compound	case	method	distance from H to Hf (the 3rd nearest Hf) [Å]	stretching force constant between H and Hf (the 3rd nearest Hf) [eV/Å²]
monoclinic hafnium dioxide	hydrogen interstitial defect, charge -1	DFT (r2SCAN)	2.52	-1.4